tetragonal SrZn2Ge2 in P4/nmm / MS-B86bl (remark: doubtful: it includes the strain energy of another functional's geometry) / formation energy per atom: -0.37 eV/atom
tetragonal Mg3Zr in P4/mmm, neutral missing Mg atom (next to 12 Mg), 48-atom cell, Zr-rich / MACE-MPA-0 (machine-learned potential) (remark: doubtful: it relaxed to a cell whose proportions differ from the given one's by over 8%) / E_form: 0.92 eV
MnBiO4 in I41/amd / hybrid DFT (HSE06) / max. atomic spin moment ms: 1.829 μB
Ca6AuSb2, (10-10) slab, about 14 Å thick (on the ordered crystal's own axes) / v2-sregTM / work function Φ: 2.81 eV
monoclinic TaNb3Al12 in P2/m, Ni replacing Al (site 1 of 6), 1 in 24 / DFT (LDA) (remark: doubtful: it includes the strain energy of another functional's geometry) / substitution energy: 1.08 eV
tetragonal SrYCr2O8 in I-4m2, Mn replacing Cr (site 2 of 2), 1 in 6 / DFT (r2SCAN) / density of electronic states g(E) within roughly 0.4 eV on either side of the Fermi level: 0.315 states/eV per atom / spin polarization near EF: 87.98 % / total magnetic moment per cell: 4 μB / max. atomic spin moment ms: 1.541 μB
rhombohedral Bi2Se3 in R-3m, Ir substituting for Bi, 1 in 14 / rev-vdW-DF2 (remark: doubtful: it includes the strain energy of another functional's geometry) / substitution energy: 1.30 eV
Y2Se3 in C2/m, neutral Se vacancy (site 2 of 2), 30-atom cell, Se-rich / r2SCAN+D3(BJ)-ATM (remark: doubtful: it includes the strain energy of another functional's geometry) / E_form: 4.84 eV
rhombohedral Sn4Bi2P in R-3m / MACE-MPA-0 (machine-learned potential) / modulus of rigidity (Hill average): 11.52 GPa / modulus of elasticity (Hill average): 31.11 GPa / stiffness matrix element C11: 50.20 GPa / stiffness matrix element C12: 22.40 GPa / stiffness matrix element C13: 31.22 GPa / stiffness matrix element C33: 40.62 GPa
Ge4Si5C3 in P3m1, neutral Si vacancy (site 4 of 5), 48-atom cell, from the pure elements / DFT (r2SCAN) (remark: doubtful: a label or description may not fit the structure that was computed) / E_form: -0.63 eV
CaAg2Ga in R-3m / DFT (PBEsol) / density of electronic states g(E) within roughly 0.2 eV on either side of the Fermi level: 0.375 states/eV per atom / Fermi-surface average of vF: 8.632 10⁵ m/s
coesite (SiO2) in C2/c, H substituting for O (site 2 of 5), 1 in 16 / r2SCAN-L / total magnetic moment per cell: 1 μB / max. atomic spin moment ms: 0.236 μB